Calculated properties

## PbHfAs2O8 [C2/m]
r²SCAN+SOC results
spin-splitting energy ΔE (VB): 0.00 meV
valence-band linear Rashba/Dresselhaus spin-splitting coefficient: 0.00 eV Å
energy separation of the spin-split conduction bands: 0.00 meV
conduction-band spin-splitting coefficient α: 0.00 eV Å

## WLa2O6 [C2/c]
r²SCAN+SOC results
spin-splitting energy ΔE (VB): 0.00 meV
valence-band linear Rashba/Dresselhaus spin-splitting coefficient: 0.00 eV Å
energy separation of the spin-split conduction bands: 0.00 meV
conduction-band spin-splitting coefficient α: 0.00 eV Å

## Ba2Mg3H10 [C2/m]
r²SCAN+SOC results
spin-splitting energy ΔE (VB): 0.00 meV
valence-band linear Rashba/Dresselhaus spin-splitting coefficient: 0.00 eV Å
energy separation of the spin-split conduction bands: 0.00 meV
conduction-band spin-splitting coefficient α: 0.00 eV Å

## AlNa5O4 [Pbca]
r²SCAN+SOC results
spin-splitting energy ΔE (VB): 0.00 meV
valence-band linear Rashba/Dresselhaus spin-splitting coefficient: 0.00 eV Å
energy separation of the spin-split conduction bands: 0.00 meV
conduction-band spin-splitting coefficient α: 0.00 eV Å

## BeAg4F6 [Cc]
r²SCAN+SOC results
spin-splitting energy ΔE (VB): 23 meV
valence-band linear Rashba/Dresselhaus spin-splitting coefficient: 0.12 eV Å
energy separation of the spin-split conduction bands: 0.00 meV

## C18H28N4O8 [P-1]
r²SCAN+SOC results
spin-splitting energy ΔE (VB): 0.00 meV
valence-band linear Rashba/Dresselhaus spin-splitting coefficient: 0.00 eV Å
energy separation of the spin-split conduction bands: 0.00 meV
conduction-band spin-splitting coefficient α: 0.00 eV Å

## ordered Rb0.25K0.75NO3 [R32]
r²SCAN+SOC results
spin-splitting energy ΔE (VB): 0.00 meV
energy separation of the spin-split conduction bands: 0.00 meV

## SnSr2BaS4 [Imma]
r²SCAN+SOC results
spin-splitting energy ΔE (VB): 0.00 meV
valence-band linear Rashba/Dresselhaus spin-splitting coefficient: 0.00 eV Å
energy separation of the spin-split conduction bands: 0.00 meV
conduction-band spin-splitting coefficient α: 0.00 eV Å

## C12H23BrO3 [P-1]
r²SCAN+SOC results
spin-splitting energy ΔE (VB): 0.00 meV
valence-band linear Rashba/Dresselhaus spin-splitting coefficient: 0.00 eV Å
energy separation of the spin-split conduction bands: 0.00 meV
conduction-band spin-splitting coefficient α: 0.00 eV Å

## ZrHSCl [R3m]
r²SCAN+SOC results
spin-splitting energy ΔE (VB): 57 meV
energy separation of the spin-split conduction bands: 38 meV

## C2H6CsNO4S2 [P2_1/c]
r²SCAN+SOC results
spin-splitting energy ΔE (VB): 0.00 meV
valence-band linear Rashba/Dresselhaus spin-splitting coefficient: 0.00 eV Å
energy separation of the spin-split conduction bands: 0.00 meV
conduction-band spin-splitting coefficient α: 0.00 eV Å

## C8H5NOS2 [Pna2_1]
r²SCAN+SOC results
spin-splitting energy ΔE (VB): 0.00 meV
energy separation of the spin-split conduction bands: 0.00 meV

## SrBi2TiO6 [R3]
r²SCAN+SOC results
spin-splitting energy ΔE (VB): 22 meV
energy separation of the spin-split conduction bands: 460 meV

## CsNaMg2Sb2 [P4mm]
r²SCAN+SOC results
spin-splitting energy ΔE (VB): 0.00 meV
energy separation of the spin-split conduction bands: 0.00 meV
conduction-band spin-splitting coefficient α: 0.11 eV Å

## YPbCsBr6 [P312]
r²SCAN+SOC results
spin-splitting energy ΔE (VB): 81 meV
energy separation of the spin-split conduction bands: 320 meV

## PtSeO3 [C2/m]
r²SCAN+SOC results
spin-splitting energy ΔE (VB): 0.00 meV
valence-band linear Rashba/Dresselhaus spin-splitting coefficient: 0.00 eV Å
energy separation of the spin-split conduction bands: 0.00 meV
conduction-band spin-splitting coefficient α: 0.00 eV Å

## LiAgSn2Cl6 [R3]
r²SCAN+SOC results
spin-splitting energy ΔE (VB): 33 meV
energy separation of the spin-split conduction bands: 100 meV
conduction-band spin-splitting coefficient α: 0.54 eV Å

## N2H8P2O6F2 [C2/c]
r²SCAN+SOC results
spin-splitting energy ΔE (VB): 0.00 meV
valence-band linear Rashba/Dresselhaus spin-splitting coefficient: 0.00 eV Å
energy separation of the spin-split conduction bands: 0.00 meV
conduction-band spin-splitting coefficient α: 0.00 eV Å

## Rb3TlBe2F8 [P-3m1]
r²SCAN+SOC results
spin-splitting energy ΔE (VB): 0.00 meV
valence-band linear Rashba/Dresselhaus spin-splitting coefficient: 0.00 eV Å
energy separation of the spin-split conduction bands: 0.00 meV
conduction-band spin-splitting coefficient α: 0.00 eV Å

## InAuTl2Br6 [P1]
r²SCAN+SOC results
spin-splitting energy ΔE (VB): 29 meV
energy separation of the spin-split conduction bands: 0.00 meV
conduction-band spin-splitting coefficient α: 0.09 eV Å

## MgAl2O4 spinel [Fd-3m]
r²SCAN+SOC results
spin-splitting energy ΔE (VB): 0.00 meV
valence-band linear Rashba/Dresselhaus spin-splitting coefficient: 0.00 eV Å
energy separation of the spin-split conduction bands: 0.00 meV
conduction-band spin-splitting coefficient α: 0.00 eV Å

## CsH5P2O6 [C2/c]
r²SCAN+SOC results
spin-splitting energy ΔE (VB): 0.00 meV
valence-band linear Rashba/Dresselhaus spin-splitting coefficient: 0.00 eV Å
energy separation of the spin-split conduction bands: 0.00 meV
conduction-band spin-splitting coefficient α: 0.00 eV Å

## ordered Cd0.5Zn0.5O [P3m1]
r²SCAN+SOC results
spin-splitting energy ΔE (VB): 0.00 meV
valence-band linear Rashba/Dresselhaus spin-splitting coefficient: 0.11 eV Å
energy separation of the spin-split conduction bands: 0.00 meV
conduction-band spin-splitting coefficient α: 0.09 eV Å

## AlCs3P2 [P2_1/c]
r²SCAN+SOC results
spin-splitting energy ΔE (VB): 0.00 meV
valence-band linear Rashba/Dresselhaus spin-splitting coefficient: 0.00 eV Å
energy separation of the spin-split conduction bands: 0.00 meV
conduction-band spin-splitting coefficient α: 0.00 eV Å

## columbite-type V2CdO6
r²SCAN+SOC results
spin-splitting energy ΔE (VB): 0.00 meV
valence-band linear Rashba/Dresselhaus spin-splitting coefficient: 0.00 eV Å
energy separation of the spin-split conduction bands: 0.00 meV
conduction-band spin-splitting coefficient α: 0.00 eV Å

## Sr2LaPaN4 [P2/m]
r²SCAN+SOC results
spin-splitting energy ΔE (VB): 0.00 meV
valence-band linear Rashba/Dresselhaus spin-splitting coefficient: 0.00 eV Å
energy separation of the spin-split conduction bands: 0.00 meV
conduction-band spin-splitting coefficient α: 0.00 eV Å

## YPaSe4 [C2/m]
r²SCAN+SOC results
spin-splitting energy ΔE (VB): 0.00 meV
valence-band linear Rashba/Dresselhaus spin-splitting coefficient: 0.00 eV Å
energy separation of the spin-split conduction bands: 0.00 meV
conduction-band spin-splitting coefficient α: 0.00 eV Å

## Zn2MoO7Se [P2_1]
r²SCAN+SOC results
spin-splitting energy ΔE (VB): 3 meV
energy separation of the spin-split conduction bands: 3 meV
conduction-band spin-splitting coefficient α: 0.09 eV Å

## Nb3Ba2FrO10 [P4/mmm]
r²SCAN+SOC results
spin-splitting energy ΔE (VB): 0.00 meV
valence-band linear Rashba/Dresselhaus spin-splitting coefficient: 0.00 eV Å
energy separation of the spin-split conduction bands: 0.00 meV
conduction-band spin-splitting coefficient α: 0.00 eV Å

## phosgenite (Pb2CO3Cl2)
r²SCAN+SOC results
spin-splitting energy ΔE (VB): 0.00 meV
valence-band linear Rashba/Dresselhaus spin-splitting coefficient: 0.00 eV Å
energy separation of the spin-split conduction bands: 0.00 meV
conduction-band spin-splitting coefficient α: 0.00 eV Å

## TiMg4N4 [P-1]
r²SCAN+SOC results
spin-splitting energy ΔE (VB): 0.00 meV
valence-band linear Rashba/Dresselhaus spin-splitting coefficient: 0.00 eV Å
energy separation of the spin-split conduction bands: 0.00 meV
conduction-band spin-splitting coefficient α: 0.00 eV Å

## TlLaC2O6 [C2/c]
r²SCAN+SOC results
spin-splitting energy ΔE (VB): 0.00 meV
valence-band linear Rashba/Dresselhaus spin-splitting coefficient: 0.00 eV Å
energy separation of the spin-split conduction bands: 0.00 meV
conduction-band spin-splitting coefficient α: 0.00 eV Å